Calculated properties

1. Ca3Mg3N4 (space group P3m1): r²SCAN+rVV10 magnetic moment 0.00 μB per atom
2. Bi$_2$SnSe$_4$ (space group R$\bar{3}$m): rev-vdW-DF2 magnetic moment 0.00 μB per atom
3. Mn5O6 (space group C2/m): r2SCAN magnetic moment 0.48 μB per atom
4. Co8N (space group P4/mmm): r2SCAN magnetic moment 1.55 μB per atom
5. SrCaOI$_2$ (space group C2/m): r²SCAN+rVV10 magnetic moment 0.00 μB per atom
6. Lu2Rh9B6 (space group P6/mmm): r2SCAN magnetic moment 0.00 μB per atom
7. Li$_2$CdSi (space group F$\bar{4}$3m): r2SCAN magnetic moment 0.00 μB per atom
8. Ba$_4$(Se$_2$)(HF$_2$)$_2$F$_4$ (space group I4/mmm): r²SCAN+rVV10 magnetic moment 0.00 μB per atom
9. VRu$_3$PtBe$_3$ (space group R$\bar{3}$m): r2SCAN magnetic moment 0.06 μB per atom
10. Ba$_3$MgZn$_2$Si$_3$ (space group P$\bar{6}$2m): r2SCAN magnetic moment 0.00 μB per atom
11. Y2Pt3Si2 (space group Pbam): r2SCAN magnetic moment 0.00 μB per atom
12. manganese titanate (space group R3c): PBE magnetic moment 0.00 μB per atom
13. NaMnIO$_6$ (space group P312): r²SCAN+U (remark: the magnetic order is undecided) magnetic moment 0.33 μB per atom
14. NaBaSeF (space group P4/nmm): r2SCAN magnetic moment 0.00 μB per atom
15. LiNi3Ti2O9 (space group P1): r²SCAN+U magnetic moment 0.20 μB per atom
16. RbNiO$_2$ (space group Cmcm): r²SCAN+rVV10 (remark: the magnetic order is undecided) magnetic moment 0.00 μB per atom